Calculations on cleavage through a sheet of interstitial N in the (0001) plane of Co (P63/mmc) (4.78 N per nm² or 1 per 4 primitive cells of the plane, neutral cell, cut between atomic planes 1.98 Å apart) with PBEsol yield a traction (at a rigid opening of 0.25 Å) of 31.8 GPa, a traction (at a rigid opening of 0.45 Å) of 38.6 GPa, a traction (at a rigid opening of 0.49 Å) of 38.6 GPa, a traction (at a rigid opening of 0.65 Å) of 36.7 GPa, a traction (at a rigid opening of 0.9 Å) of 29.9 GPa and a traction (at a rigid opening of 1.4 Å) of 14.7 GPa.
Calculations on cleavage fracture on a (100) plane decorated with Sb_Cu substitutional defects in copper (Cu) (Fm-3m, no. 225) (antimony sheet concentration 3.92/nm², equivalent to 1 in every 4 primitive planar cells, neutral supercell, split at an interlayer distance of 1.79 Å) with r²SCAN yield a traction (at a rigid opening of 0.25 Å) of 14.5 GPa, a traction (at a rigid opening of 0.45 Å) of 17.7 GPa, a traction (at a rigid opening of 0.52 Å) of 17.9 GPa, a traction (at a rigid opening of 0.65 Å) of 17.4 GPa, a traction (at a rigid opening of 0.9 Å) of 14.9 GPa and a traction (at a rigid opening of 1.4 Å) of 8.80 GPa.
With r²SCAN, we obtain for cleavage fracture on a (111) plane decorated with Re_Al substitutional defects in aluminum (Al) (Fm-3m, no. 225) (rhenium sheet concentration 3.63/nm², equivalent to 1 in every 4 primitive planar cells, neutral supercell, split at an interlayer distance of 2.30 Å) a traction (at a rigid opening of 0.25 Å) of 14.0 GPa, a traction (at a rigid opening of 0.45 Å) of 17.6 GPa, a traction (at a rigid opening of 0.51 Å) of 17.7 GPa, a traction (at a rigid opening of 0.65 Å) of 16.9 GPa, a traction (at a rigid opening of 0.9 Å) of 13.5 GPa and a traction (at a rigid opening of 1.4 Å) of 7.56 GPa.
With r²SCAN, we obtain for (111) cleavage through a layer of interstitial H in silicon (Si) (Fd-3m, no. 227) (hydrogen sheet concentration 1.95/nm², equivalent to 1 in every 4 primitive planar cells, neutral supercell, split at an interlayer distance of 2.36 Å) (remark: may be of another magnetic state) a traction (at a rigid opening of 2.2 Å) of 2.01 GPa.
Calculations on (0001) cleavage through a layer of interstitial C in ruthenium (Ru) (P63/mmc, no. 194) (carbon sheet concentration 3.95/nm², equivalent to 1 in every 4 primitive planar cells, neutral supercell, split at an interlayer distance of 2.13 Å) with r²SCAN yield a traction (at a rigid opening of 0.25 Å) of 31.9 GPa, a traction (at a rigid opening of 0.45 Å) of 39.8 GPa, a traction (at a rigid opening of 0.54 Å) of 40.4 GPa, a traction (at a rigid opening of 0.65 Å) of 39.6 GPa, a traction (at a rigid opening of 0.9 Å) of 34.2 GPa and a traction (at a rigid opening of 1.4 Å) of 19.2 GPa.